| Compound | Symmetry | Method | Result |
|---|---|---|---|
| ZrPS | #129 | r2SCAN | electron occupation of the 4d subshell per zirconium atom 2.9; electron occupation of the 3p subshell per phosphorus atom 3.4; centre of gravity of the occupied P 3p states with respect to the Fermi energy -5.02 eV; electron occupation of the 3p subshell per sulfur atom 4.6; centre of gravity of the occupied S 3p states with respect to the Fermi energy -4.76 eV |
| AgAuC4S4O12F12 | C2/c | r²SCAN+rVV10 | electron occupation of the 4d subshell per silver atom 9.9; occupied Ag 4d band center relative to the valence band maximum -0.61 eV; electron occupation of the 5d subshell per gold atom 8.8; occupied Au 5d band center relative to the valence band maximum -4.56 eV; electron occupation of the 2p subshell per carbon atom 1.4; occupied C 2p band center relative to the valence band maximum -8.99 eV |
| K6YbBr8 | #225 | r²SCAN+rVV10 | electron occupation of the 3p subshell per potassium atom 5.8; occupied K 3p band center relative to the valence band maximum -15.96 eV; electron occupation of the 5d subshell per ytterbium atom 1.0; occupied Yb 5d band center relative to the valence band maximum -5.49 eV; electron occupation of the 4f subshell per ytterbium atom 14; occupied Yb 4f band center relative to the valence band maximum -0.01 eV |
| ordered W0.25Mo0.75Te0.5Se0.5S | #156 | r²SCAN+rVV10 | electron occupation of the 5d subshell per tungsten atom 4.9; electron occupation of the 4d subshell per molybdenum atom 5.3; centre of gravity of the occupied Mo 4d states with respect to the Fermi energy -3.39 eV; electron occupation of the 5s subshell per tellurium atom 1.8; centre of gravity of the occupied Te 5s states with respect to the Fermi energy -11.63 eV; electron occupation of the 5p subshell per tellurium atom 4.0 |
| Zr3Rh2IrZn3 | #189 | r2SCAN | electron occupation of the 3d subshell per zinc atom 9.9; centre of gravity of the occupied Zn 3d states with respect to the Fermi energy -7.24 eV |
| CaTi4N6 | Cmcm | r2SCAN | electron occupation of the 3d subshell per titanium atom 2.2; occupied Ti 3d band center relative to the valence band maximum -3.16 eV; electron occupation of the 2p subshell per nitrogen atom 4.2; occupied N 2p band center relative to the valence band maximum -2.81 eV |
| Ni6Zn5Ge | #71 | r2SCAN | electron occupation of the 3d subshell per nickel atom 9.0; centre of gravity of the occupied Ni 3d states with respect to the Fermi energy -2.03 eV; electron occupation of the 3d subshell per zinc atom 10; centre of gravity of the occupied Zn 3d states with respect to the Fermi energy -7.63 eV; electron occupation of the 4s subshell per germanium atom 1.5; centre of gravity of the occupied Ge 4s states with respect to the Fermi energy -10.04 eV |
| Sr2Au2Ge | #12 | r2SCAN | electron occupation of the 5d subshell per gold atom 9.8; centre of gravity of the occupied Au 5d states with respect to the Fermi energy -4.55 eV; electron occupation of the 4s subshell per germanium atom 1.7; centre of gravity of the occupied Ge 4s states with respect to the Fermi energy -8.15 eV; electron occupation of the 4p subshell per germanium atom 3.7; centre of gravity of the occupied Ge 4p states with respect to the Fermi energy -2.08 eV |
| Nb2Rh2In | P4/mbm | r2SCAN | electron occupation of the 4d subshell per niobium atom 4.1; centre of gravity of the occupied Nb 4d states with respect to the Fermi energy -2.76 eV; electron occupation of the 4d subshell per rhodium atom 8.2; centre of gravity of the occupied Rh 4d states with respect to the Fermi energy -3.34 eV; electron occupation of the 5s subshell per indium atom 1.0; centre of gravity of the occupied In 5s states with respect to the Fermi energy -6.48 eV |
| YThAl6 | P-6m2 | r2SCAN | electron occupation of the 3p subshell per aluminum atom 2.0; centre of gravity of the occupied Al 3p states with respect to the Fermi energy -3.25 eV |
| SrNiZn2Ga | #123 | r2SCAN | electron occupation of the 3d subshell per nickel atom 9.0; centre of gravity of the occupied Ni 3d states with respect to the Fermi energy -2.45 eV; electron occupation of the 3d subshell per zinc atom 10; centre of gravity of the occupied Zn 3d states with respect to the Fermi energy -7.43 eV; electron occupation of the 4s subshell per gallium atom 1.5; centre of gravity of the occupied Ga 4s states with respect to the Fermi energy -6.43 eV |
| La5RuIn | P4/mmm | r2SCAN | electron occupation of the 5d subshell per lanthanum atom 2.2; centre of gravity of the occupied La 5d states with respect to the Fermi energy -1.44 eV; electron occupation of the 4f subshell per lanthanum atom 0.2; centre of gravity of the occupied La 4f states with respect to the Fermi energy -1.21 eV; electron occupation of the 4d subshell per ruthenium atom 7.3; centre of gravity of the occupied Ru 4d states with respect to the Fermi energy -2.06 eV |
| PuBr2Cl2 | #65 | r²SCAN+rVV10 | electron occupation of the 6d subshell per plutonium atom 2.2; electron occupation of the 5f subshell per plutonium atom 5.0; occupied Pu 5f band center relative to the valence band maximum -1.13 eV; electron occupation of the 4p subshell per bromine atom 5.1; occupied Br 4p band center relative to the valence band maximum -1.87 eV; electron occupation of the 3p subshell per chlorine atom 5.2 |
| NaTlIn2Br8 | R32 | r²SCAN+rVV10 | electron occupation of the 6s subshell per thallium atom 2.0; occupied Tl 6s band center relative to the valence band maximum -3.65 eV; electron occupation of the 6p subshell per thallium atom 0.6; electron occupation of the 5s subshell per indium atom 0.9; occupied In 5s band center relative to the valence band maximum -5.76 eV; electron occupation of the 5p subshell per indium atom 1.5 |
| NiPt2 | #71 | r2SCAN | electron occupation of the 3d subshell per nickel atom 8.7; centre of gravity of the occupied Ni 3d states with respect to the Fermi energy -2.11 eV; electron occupation of the 5d subshell per platinum atom 9.0; centre of gravity of the occupied Pt 5d states with respect to the Fermi energy -3.60 eV |
| Sr2AgAuBi2 | P3m1 | r²SCAN+rVV10 | electron occupation of the 6p subshell per bismuth atom 4.5; centre of gravity of the occupied Bi 6p states with respect to the Fermi energy -2.71 eV |
| Y3Sn7 | #65 | r2SCAN | electron occupation of the 4d subshell per yttrium atom 2.2; centre of gravity of the occupied Y 4d states with respect to the Fermi energy -2.50 eV; electron occupation of the 5s subshell per tin atom 1.5; centre of gravity of the occupied Sn 5s states with respect to the Fermi energy -7.21 eV; electron occupation of the 5p subshell per tin atom 2.6; centre of gravity of the occupied Sn 5p states with respect to the Fermi energy -2.90 eV |
| K3CuNi2F9 | #12 | r²SCAN+U | electron occupation of the 2p subshell per fluorine atom 5.8; occupied F 2p band center relative to the valence band maximum -3.26 eV |
| Cs2EuAt4 | #139 | r²SCAN+rVV10 | electron occupation of the 5p subshell per cesium atom 6.0; occupied Cs 5p band center relative to the valence band maximum -10.07 eV; electron occupation of the 5d subshell per europium atom 1.4; occupied Eu 5d band center relative to the valence band maximum -5.09 eV; electron occupation of the 4f subshell per europium atom 7.0; occupied Eu 4f band center relative to the valence band maximum -0.04 eV |
| C11H9ClN2O4 | #2 | r²SCAN+rVV10 | electron occupation of the 2p subshell per nitrogen atom 2.0; occupied N 2p band center relative to the valence band maximum -8.44 eV; electron occupation of the 3p subshell per chlorine atom 5.0; occupied Cl 3p band center relative to the valence band maximum -4.02 eV |
| Ba6Pt3Sb | P21/m | r2SCAN | electron occupation of the 5p subshell per barium atom 6.0; centre of gravity of the occupied Ba 5p states with respect to the Fermi energy -14.06 eV; electron occupation of the 5d subshell per platinum atom 9.6; centre of gravity of the occupied Pt 5d states with respect to the Fermi energy -2.79 eV; electron occupation of the 5s subshell per antimony atom 1.8; centre of gravity of the occupied Sb 5s states with respect to the Fermi energy -8.46 eV |
| RaSrYNbO6 | #15 | r2SCAN | electron occupation of the 4d subshell per yttrium atom 1.3; occupied Y 4d band center relative to the valence band maximum -2.23 eV; electron occupation of the 4d subshell per niobium atom 2.6; occupied Nb 4d band center relative to the valence band maximum -3.11 eV; electron occupation of the 2p subshell per oxygen atom 5.1; occupied O 2p band center relative to the valence band maximum -1.56 eV |
| Zr2Al3C4 | P63/mmc | r2SCAN | electron occupation of the 4d subshell per zirconium atom 2.8; electron occupation of the 3p subshell per aluminum atom 1.5; electron occupation of the 2p subshell per carbon atom 3.7; centre of gravity of the occupied C 2p states with respect to the Fermi energy -3.72 eV |
| Ti2AuC | #63 | r2SCAN | electron occupation of the 3d subshell per titanium atom 2.8; centre of gravity of the occupied Ti 3d states with respect to the Fermi energy -2.31 eV; electron occupation of the 5d subshell per gold atom 9.6; centre of gravity of the occupied Au 5d states with respect to the Fermi energy -4.89 eV; electron occupation of the 2p subshell per carbon atom 3.4; centre of gravity of the occupied C 2p states with respect to the Fermi energy -3.40 eV |
| Ti4MnRu3 | #123 | r2SCAN | electron occupation of the 3d subshell per titanium atom 2.8; centre of gravity of the occupied Ti 3d states with respect to the Fermi energy -2.41 eV; electron occupation of the 3d subshell per manganese atom 5.8; centre of gravity of the occupied Mn 3d states with respect to the Fermi energy -2.19 eV; electron occupation of the 4d subshell per ruthenium atom 7.4; centre of gravity of the occupied Ru 4d states with respect to the Fermi energy -2.96 eV |
| Ca2La4Ti5O18 | #166 | r2SCAN | electron occupation of the 5d subshell per lanthanum atom 1.1; occupied La 5d band center relative to the valence band maximum -2.75 eV; electron occupation of the 4f subshell per lanthanum atom 0.2; occupied La 4f band center relative to the valence band maximum -1.73 eV; electron occupation of the 3d subshell per titanium atom 2.0; occupied Ti 3d band center relative to the valence band maximum -3.31 eV |
| NbNi2TeSe | #62 | r²SCAN+rVV10 | electron occupation of the 5p subshell per tellurium atom 4.2; centre of gravity of the occupied Te 5p states with respect to the Fermi energy -3.88 eV; electron occupation of the 4p subshell per selenium atom 4.4; centre of gravity of the occupied Se 4p states with respect to the Fermi energy -3.81 eV |
| VCoIr | #194 | r2SCAN | electron occupation of the 3d subshell per vanadium atom 3.9; centre of gravity of the occupied V 3d states with respect to the Fermi energy -2.85 eV; electron occupation of the 3d subshell per cobalt atom 7.8; centre of gravity of the occupied Co 3d states with respect to the Fermi energy -2.79 eV; electron occupation of the 5d subshell per iridium atom 7.9; centre of gravity of the occupied Ir 5d states with respect to the Fermi energy -4.08 eV |
| Na3CoMn3S8 | #166 | r2SCAN | electron occupation of the 3d subshell per cobalt atom 7.6; centre of gravity of the occupied Co 3d states with respect to the Fermi energy -1.97 eV; electron occupation of the 3d subshell per manganese atom 5.2; centre of gravity of the occupied Mn 3d states with respect to the Fermi energy -3.67 eV; electron occupation of the 3p subshell per sulfur atom 4.8; centre of gravity of the occupied S 3p states with respect to the Fermi energy -3.46 eV |
| SrY3Co | Pm-3m | r2SCAN | electron occupation of the 4d subshell per yttrium atom 2.1; centre of gravity of the occupied Y 4d states with respect to the Fermi energy -1.34 eV; electron occupation of the 3d subshell per cobalt atom 8.0; centre of gravity of the occupied Co 3d states with respect to the Fermi energy -1.93 eV |
| Ca5Ir3O12 | #189 | r2SCAN | electron occupation of the 5d subshell per iridium atom 6.5; centre of gravity of the occupied Ir 5d states with respect to the Fermi energy -4.18 eV; electron occupation of the 2p subshell per oxygen atom 5.1; centre of gravity of the occupied O 2p states with respect to the Fermi energy -3.94 eV |
| RhPdCuAl | #216 | r2SCAN | electron occupation of the 3p subshell per aluminum atom 2.1; centre of gravity of the occupied Al 3p states with respect to the Fermi energy -3.87 eV |